At the harmonic transition-state theory on rev-vdW-DF2 level, the reaction Hf(MeCp)(NH)* → Hf(NH)* + (MeCp)* on Hf/N-terminated HfN(100) (remark: this method missed its lab check on barriers; close to its periodic image, so may depend on the cell's size) shows a log10 of the forward rate coefficient in s⁻¹ at 200 °C of -7.3, a log10 of the forward rate coefficient in s⁻¹ at 300 °C of -4.0, a log10 of the forward rate coefficient in s⁻¹ at 400 °C of -1.7 and a log₁₀(k_−1/s⁻¹), reverse step, per site with θ = 1 for each reacting adsorbate, T = 300 °C of 4.3.

At the harmonic transition-state theory on RPBE//rev-vdW-DF2 level, the reaction CH₃CH₂I* → C₂H₅* + I* on Ru(0001) precovered with 1.3 hfac per nm² (1.59 nm² cell, hfac: hexafluoroacetylacetonate) (remark: further bonds break past the saddle) shows a log10 of the forward rate coefficient in s⁻¹ at 200 °C of 10.8, a log10 of the forward rate coefficient in s⁻¹ at 300 °C of 11.1, a log10 of the forward rate coefficient in s⁻¹ at 400 °C of 11.4 and a log₁₀(k_−1/s⁻¹), reverse step, per site with θ = 1 for each reacting adsorbate, T = 300 °C of 1.8.

According to harmonic transition-state theory on r²SCAN+rVV10//rev-vdW-DF2, the reaction Ir(MeCp)(cod)* + H* → Ir(cod)* + MeCpH* on Ir(211) (MeCpH: 1-methylcyclopentadiene, cod: 1,5-cyclooctadiene) (remark: the same calculation in rev-vdW-DF2 missed its lab check on barriers; an adsorbate's ring lies on the surface, and has nearly left its metal; a much lower path may exist) has a log10 k_fwd (s⁻¹ per site, unit coverages) at 200 °C of -3.1, a log10 k_fwd (s⁻¹ per site, unit coverages) at 300 °C of -0.2 and a log10 k_fwd (s⁻¹ per site, unit coverages) at 400 °C of 1.9.

According to harmonic transition-state theory on RPBE//rev-vdW-DF2, the reaction SiH3N(CH3)2* → N(CH3)2* + SiH3* on Co/Si-terminated CoSi(100) precovered with 1.9 (Cp) per nm² (1.56 nm² cell) (remark: it may split as it lands; may be too fast, as any rise to the separated fragments isn't counted) has a log10 of the forward rate coefficient in s⁻¹ at 200 °C of 2.4, a log10 of the forward rate coefficient in s⁻¹ at 300 °C of 4.3 and a log10 of the forward rate coefficient in s⁻¹ at 400 °C of 5.7.

According to harmonic transition-state theory on rev-vdW-DF2, the reaction CH3CH2I* → CH2CH2I* + H* on Mo(110) precovered with 10.7 CO per nm² (1.12 nm² cell) (remark: this method missed its lab check on clean surfaces' barriers; the barrier may be too high, as the path starts above the reactants' lowest state; further bonds break past the saddle) has a log10 of the forward rate coefficient in s⁻¹ at 200 °C of 1.5, a log10 of the forward rate coefficient in s⁻¹ at 300 °C of 3.4, a log10 of the forward rate coefficient in s⁻¹ at 400 °C of 4.7, a log₁₀(k_−1/s⁻¹), reverse step, per site with θ = 1 for each reacting adsorbate, T = 300 °C of 11.1 and a log₁₀ of the reaction probability per gas-surface collision at 300 °C, without blocking by the layer of -10.3.

At the harmonic transition-state theory on r²SCAN+rVV10//rev-vdW-DF2 level, the dissociation of adsorbed Al(CH₃CH(CH₂)CH₃)(Cp) into adsorbed Al(CH₃CH(CH₂)CH₃) and adsorbed Cp on the Al/Ru-terminated RuAl(110) surface (remark: the same calculation in rev-vdW-DF2 missed its lab check on barriers; an adsorbate's ring lies on the surface, and has nearly left its metal; the slab's lower magnetic state isn't used) shows a log10 of the forward rate coefficient in s⁻¹ at 200 °C of 11.6, a log10 of the forward rate coefficient in s⁻¹ at 300 °C of 11.9 and a log10 of the forward rate coefficient in s⁻¹ at 400 °C of 12.1.

According to harmonic transition-state theory on r²SCAN+rVV10//rev-vdW-DF2, detachment of C₂H₄ from surface-bound Rh(C₂H₄), with both C₂H₄ and Rh staying adsorbed, on Rh(100) (remark: the same calculation in rev-vdW-DF2 missed its lab check on barriers; an earlier saddle may be higher) has a log10 of the forward rate coefficient in s⁻¹ at 200 °C of 9.3, a log10 of the forward rate coefficient in s⁻¹ at 300 °C of 9.8, a log10 of the forward rate coefficient in s⁻¹ at 400 °C of 10.2 and a log₁₀(k_−1/s⁻¹), reverse step, per site with θ = 1 for each reacting adsorbate, T = 300 °C of 10.5.

At the harmonic transition-state theory on RPBE//rev-vdW-DF2 level, Br loss from MoO₂Br₂* to give MoO₂Br* and Br* on the Si-terminated (110) facet of Mo₃Si already carrying 17.7 Mo adatoms per nm² (cell cross-section 1.35 nm^2) (remark: it may split as it lands; may be too fast, as any rise to the separated fragments isn't counted) shows a log10 of the forward rate coefficient in s⁻¹ at 200 °C of 12.3, a log10 of the forward rate coefficient in s⁻¹ at 300 °C of 12.3 and a log10 of the forward rate coefficient in s⁻¹ at 400 °C of 12.3.

At the harmonic transition-state theory on optB88-vdW//rev-vdW-DF2 level, the step SiH₃CH₃* → SiH₂CH₃* + H* on EtCp-precovered NiSi(111) (Ni/Si termination, 1.9 EtCp nm⁻²) (cell cross-section 1.54 nm^2) (remark: the same calculation in rev-vdW-DF2 missed its lab check on clean surfaces' barriers; no saddle was found on the path) shows a log10 of the forward rate coefficient in s⁻¹ at 200 °C of 12.9, a log10 of the forward rate coefficient in s⁻¹ at 300 °C of 13.0, a log10 of the forward rate coefficient in s⁻¹ at 400 °C of 13.1 and a log₁₀(k_−1/s⁻¹), reverse step, per site with θ = 1 for each reacting adsorbate, T = 300 °C of 1.6.

At the harmonic transition-state theory on optB88-vdW//rev-vdW-DF2 level, CpZrCl3(ads) + Al(CH₃)₂(ads) → CpZrCl2(ads) + Al(CH₃)₂Cl(ads) on Al-terminated D0_23 ZrAl₃(110) (remark: the same calculation in rev-vdW-DF2 missed its lab check on barriers; the barrier may be too low, as DFT didn't follow the whole path) shows a log10 k_fwd (s⁻¹ per site, unit coverages) at 200 °C of 10.6, a log10 k_fwd (s⁻¹ per site, unit coverages) at 300 °C of 10.8, a log10 k_fwd (s⁻¹ per site, unit coverages) at 400 °C of 11.0 and a log₁₀(k_−1/s⁻¹), reverse step, per site with θ = 1 for each reacting adsorbate, T = 300 °C of 6.5.

According to harmonic transition-state theory on RPBE//rev-vdW-DF2, the dissociation of adsorbed Ni(CO)₄ into adsorbed Ni(CO)₃ and CO on Si-terminated NiSi₂(111) with 5.2 preadsorbed I atoms per nm² (cell cross-section 1.15 nm^2) (remark: only an estimate, as no saddle converged; may be too fast, as any rise to the separated fragments isn't counted; the reactant is unbound in this method, so this means little) has a log10 of the forward rate coefficient in s⁻¹ at 200 °C of -13.9, a log10 of the forward rate coefficient in s⁻¹ at 300 °C of -9.7 and a log10 of the forward rate coefficient in s⁻¹ at 400 °C of -6.8.

According to harmonic transition-state theory on r²SCAN+rVV10//rev-vdW-DF2, loss of the cyclic C(CHCH₃)CHCHCHCH ligand from adsorbed Co(cyclo-C(CHCH₃)CHCHCHCH) to the Co(0001) surface, leaving Co* (remark: the same calculation in rev-vdW-DF2 missed its lab check on barriers; an adsorbate's ring lies on the surface, and has nearly left its metal; its magnetic state may differ from rev-vdW-DF2's) has a log10 of the forward rate coefficient in s⁻¹ at 200 °C of 9.9, a log10 of the forward rate coefficient in s⁻¹ at 300 °C of 10.3 and a log10 of the forward rate coefficient in s⁻¹ at 400 °C of 10.6.

At the harmonic transition-state theory on rev-vdW-DF2 level, H loss from CHCHCHC* to give CCHCHC* and H* on the Si-terminated (101̄1) facet of hexagonal-phase MoSi₂ (remark: this method missed its lab check on barriers; the surface itself rearranges; a much lower path may exist) shows a log10 of the forward rate coefficient in s⁻¹ at 200 °C of 4.1, a log10 of the forward rate coefficient in s⁻¹ at 300 °C of 5.8, a log10 of the forward rate coefficient in s⁻¹ at 400 °C of 7.0 and a log₁₀(k_−1/s⁻¹), reverse step, per site with θ = 1 for each reacting adsorbate, T = 300 °C of 5.9.

According to harmonic transition-state theory on rev-vdW-DF2, surface decomposition of Al(CH₃)₃Cl* to Al(CH₃)₃* + Cl* on the Al termination of Ni₂Al₃(101̄1) (remark: this method missed its lab check on barriers; the saddle has no imaginary mode on a rigid slab; an earlier saddle may be higher) has a log10 of the forward rate coefficient in s⁻¹ at 200 °C of 9.8, a log10 of the forward rate coefficient in s⁻¹ at 300 °C of 10.1, a log10 of the forward rate coefficient in s⁻¹ at 400 °C of 10.2 and a log₁₀(k_−1/s⁻¹), reverse step, per site with θ = 1 for each reacting adsorbate, T = 300 °C of 7.2.

At the harmonic transition-state theory on rev-vdW-DF2 level, AlH₃_ads + CuCl_ads → AlH₃Cl_ads + Cu_ads on mixed Al/Cu-terminated η2-CuAl(001) (b < c < a) (remark: this method missed its lab check on barriers; a lower path, on which other bonds change too, may exist) shows a log10 k_fwd (s⁻¹ per site, unit coverages) at 200 °C of 4.3, a log10 k_fwd (s⁻¹ per site, unit coverages) at 300 °C of 5.7, a log10 k_fwd (s⁻¹ per site, unit coverages) at 400 °C of 6.7 and a log₁₀(k_−1/s⁻¹), reverse step, per site with θ = 1 for each reacting adsorbate, T = 300 °C of 6.8.

According to harmonic transition-state theory on optB88-vdW//rev-vdW-DF2, the reaction Ni(CH2CHCH2)(Cp)* + H* → Ni(Cp)* + CH3CHCH2* on Ni-terminated δ-Ni2Si(100) (axes b < a < c) (remark: the same calculation in rev-vdW-DF2 missed its lab check on barriers; an adsorbate's ring lies on the surface, and has nearly left its metal; only an estimate, as no saddle converged) has a log10 k_fwd (s⁻¹ per site, unit coverages) at 200 °C of 6.1, a log10 k_fwd (s⁻¹ per site, unit coverages) at 300 °C of 7.4 and a log10 k_fwd (s⁻¹ per site, unit coverages) at 400 °C of 8.3.

At the harmonic transition-state theory on rev-vdW-DF2 level, Ni(tmeda)Cl₂* + AlH₃* → Ni(tmeda)Cl* + AlH₃Cl* over Al-terminated NiAl(100) (tmeda: tetramethylethylenediamine) (remark: this method missed its lab check on barriers) shows a log10 k_fwd (s⁻¹ per site, unit coverages) at 200 °C of 7.4, a log10 k_fwd (s⁻¹ per site, unit coverages) at 300 °C of 8.5, a log10 k_fwd (s⁻¹ per site, unit coverages) at 400 °C of 9.2 and a log₁₀(k_−1/s⁻¹), reverse step, per site with θ = 1 for each reacting adsorbate, T = 300 °C of 7.0.

According to harmonic transition-state theory on RPBE//rev-vdW-DF2, Ta(HI)NI₃* → TaNI₃* + HI* on the N-terminated ε-TaN(101̄1) surface (remark: only an estimate, as no saddle converged) has a log10 of the forward rate coefficient in s⁻¹ at 200 °C of 10.0, a log10 of the forward rate coefficient in s⁻¹ at 300 °C of 10.5, a log10 of the forward rate coefficient in s⁻¹ at 400 °C of 10.9 and a log₁₀(k_−1/s⁻¹), reverse step, per site with θ = 1 for each reacting adsorbate, T = 300 °C of 0.4.

At the harmonic transition-state theory on rev-vdW-DF2 level, Mo(NH₃)Br₃* → MoBr₃* + NH₃* on the Mo/N-terminated β-Mo₂N(001) surface (remark: this method missed its lab check on barriers; the barrier may be far too high, as the path may not begin at the reactant's lowest pose; a reactant or product has no intact minimum; further bonds break past the saddle) shows a log10 of the forward rate coefficient in s⁻¹ at 200 °C of 9.3, a log10 of the forward rate coefficient in s⁻¹ at 300 °C of 9.9 and a log10 of the forward rate coefficient in s⁻¹ at 400 °C of 10.4.

According to harmonic transition-state theory on optB88-vdW//rev-vdW-DF2, the dissociation of adsorbed AlI₃ into adsorbed AlI₂ and adsorbed I on the Al-terminated (110) surface of Al₃Ti precovered with 6.4 I per nm² (cell cross-section 1.4 nm^2) (remark: the same calculation in rev-vdW-DF2 missed its lab check on clean surfaces' barriers; the layer rearranges into a higher form than its reference, and a lower one may exist; an adsorbed state may be short-lived; it may split as it lands; the layer has a lower arrangement that the search missed; the surface itself rearranges; only an estimate, as no saddle converged; may be too fast, as any rise to the separated fragments isn't counted; the reactant is unbound in this method, so this means little) has a log10 of the forward rate coefficient in s⁻¹ at 200 °C of 6.8, a log10 of the forward rate coefficient in s⁻¹ at 300 °C of 7.7 and a log10 of the forward rate coefficient in s⁻¹ at 400 °C of 8.4.

According to harmonic transition-state theory on optB88-vdW//rev-vdW-DF2, the reaction Cu(Me-amd)* → Cu* + Me-amd* on Al/Cu-terminated θ-CuAl2(101) (Me-amd: N,N'-dimethylacetamidinate) (remark: the same calculation in rev-vdW-DF2 missed its lab check on barriers) has a log10 of the forward rate coefficient in s⁻¹ at 200 °C of 8.4, a log10 of the forward rate coefficient in s⁻¹ at 300 °C of 9.1, a log10 of the forward rate coefficient in s⁻¹ at 400 °C of 9.5, a log₁₀(k_−1/s⁻¹), reverse step, per site with θ = 1 for each reacting adsorbate, T = 300 °C of 9.9 and a log10 of the reactive sticking coefficient at 300 °C of 0.0.

According to harmonic transition-state theory on RPBE//rev-vdW-DF2, the surface reaction WOCl₄(a) → WCl₄(a) + O(a) on the Si termination of tetragonal WSi₂(112) in the presence of 12.1 preadsorbed O atoms per nm² (cell cross-section 1.24 nm^2) (remark: the surface itself rearranges; it may split as it lands; the barrier may be far too high, as the path may not begin at the reactant's lowest pose; the layer rearranges into a higher form than its reference, and a lower one may exist; may include a further rebuilding of the surface; may be too fast, as any rise to the separated fragments isn't counted) has a log10 of the forward rate coefficient in s⁻¹ at 200 °C of -22.7, a log10 of the forward rate coefficient in s⁻¹ at 300 °C of -16.8 and a log10 of the forward rate coefficient in s⁻¹ at 400 °C of -12.6.

According to harmonic transition-state theory on RPBE//rev-vdW-DF2, SiFCH₃* → SiCH₃* + F* on Pt(111) has a log10 of the forward rate coefficient in s⁻¹ at 200 °C of -3.1, a log10 of the forward rate coefficient in s⁻¹ at 300 °C of -0.2, a log10 of the forward rate coefficient in s⁻¹ at 400 °C of 1.7 and a log₁₀(k_−1/s⁻¹), reverse step, per site with θ = 1 for each reacting adsorbate, T = 300 °C of 13.0.

At the harmonic transition-state theory on rev-vdW-DF2 level, Si₃H₈(ads) → SiH₃SiHSiH₃(ads) + H(ads) on Si-terminated NbSi₂(101̄2), CH₃-precovered at 7.8 nm⁻² (cell cross-section 1.53 nm^2) (remark: this method missed its lab check on clean surfaces' barriers; the surface itself rearranges; it may split as it lands; the barrier may be too high, as the path starts above the reactants' lowest state; the layer rearranges into a higher form than its reference, and a lower one may exist; may include a further rebuilding of the surface) shows a log10 of the forward rate coefficient in s⁻¹ at 200 °C of -4.6, a log10 of the forward rate coefficient in s⁻¹ at 300 °C of -2.0 and a log10 of the forward rate coefficient in s⁻¹ at 400 °C of -0.2.

At the harmonic transition-state theory on r²SCAN+rVV10//rev-vdW-DF2 level, SiCl₄* ⟶ SiCl₃* + Cl* on a 10.1 nm⁻² F-precovered, Si-terminated RhSi(011) surface (MnP type, b < a < c) (cell cross-section 1.58 nm^2) (remark: the same calculation in rev-vdW-DF2 missed its lab check on clean surfaces' barriers; the surface itself rearranges; the layer rearranges into a lower form than its reference; the layer has a lower arrangement that the search missed; the saddle has no imaginary mode on a rigid slab; counts from the reactant's rearranged layer; the top may be too high, as its layer is in a higher form than the reactant's; may include a further rebuilding of the surface; the saddle is mainly another motion than the bond's breaking; may be too fast, as any rise to the separated fragments isn't counted) shows a log10 of the forward rate coefficient in s⁻¹ at 200 °C of -12.1, a log10 of the forward rate coefficient in s⁻¹ at 300 °C of -7.9 and a log10 of the forward rate coefficient in s⁻¹ at 400 °C of -5.0.

At the harmonic transition-state theory on optB88-vdW//rev-vdW-DF2 level, the surface reaction SiH₂I₂* → SiH₂I* + I* on the silicon-terminated (111) face of C54-phase TiSi₂ at an initial CH₃CH(CH₃)O coverage of 4.4 per nm² (cell cross-section 1.36 nm^2) (remark: the same calculation in rev-vdW-DF2 missed its lab check on clean surfaces' barriers; the surface itself rearranges; the layer rearranges into a lower form than its reference; an adsorbed state may be short-lived; the layer has a lower arrangement that the search missed; counts from the reactant's rearranged layer; the top may be too high, as its layer is in a higher form than the reactant's; the search may have missed a lower arrangement of the layer; getting through the layer probably has a higher barrier; no saddle, and the path may rise further) shows a log10 of the forward rate coefficient in s⁻¹ at 200 °C of -1.0, a log10 of the forward rate coefficient in s⁻¹ at 300 °C of 1.2 and a log10 of the forward rate coefficient in s⁻¹ at 400 °C of 2.7.

At the harmonic transition-state theory on RPBE//rev-vdW-DF2 level, the reaction MoOI4* → MoI4* + O* on Si-terminated Mo5Si3(110) (remark: the barrier may be far too high, as the path may not begin at the reactant's lowest pose) shows a log10 of the forward rate coefficient in s⁻¹ at 200 °C of 4.0, a log10 of the forward rate coefficient in s⁻¹ at 300 °C of 5.6, a log10 of the forward rate coefficient in s⁻¹ at 400 °C of 6.6, a log₁₀(k_−1/s⁻¹), reverse step, per site with θ = 1 for each reacting adsorbate, T = 300 °C of 2.1 and a log10 of the reactive sticking coefficient at 300 °C of 0.0.

At the harmonic transition-state theory on r²SCAN+rVV10//rev-vdW-DF2 level, the splitting of adsorbed (CH₃)₃CNH₂ into adsorbed (CH₃)₃CNH and one hydrogen adatom on Al-terminated Al₃Ta(110) with aluminum predeposited at an areal density of 17.2 atoms/nm² (cell cross-section 1.4 nm^2) (remark: the same calculation in rev-vdW-DF2 missed its lab check on clean surfaces' barriers) shows a log10 of the forward rate coefficient in s⁻¹ at 200 °C of 3.0, a log10 of the forward rate coefficient in s⁻¹ at 300 °C of 4.8, a log10 of the forward rate coefficient in s⁻¹ at 400 °C of 6.1, a log₁₀(k_−1/s⁻¹), reverse step, per site with θ = 1 for each reacting adsorbate, T = 300 °C of -1.5 and a log10 of the reactive sticking coefficient at 300 °C of -4.1.

At the harmonic transition-state theory on r²SCAN+rVV10//rev-vdW-DF2 level, the reaction Zr(N(CH3)2)3(Cp)* → Zr(N(CH3)2)2(Cp)* + N(CH3)2* on Si-terminated ZrSi2(021) (axes c < a < b) (remark: the same calculation in rev-vdW-DF2 missed its lab check on barriers) shows a log10 of the forward rate coefficient in s⁻¹ at 200 °C of 8.0, a log10 of the forward rate coefficient in s⁻¹ at 300 °C of 8.8, a log10 of the forward rate coefficient in s⁻¹ at 400 °C of 9.3, a log₁₀(k_−1/s⁻¹), reverse step, per site with θ = 1 for each reacting adsorbate, T = 300 °C of -7.0 and a log10 of the reactive sticking coefficient at 300 °C of -0.1.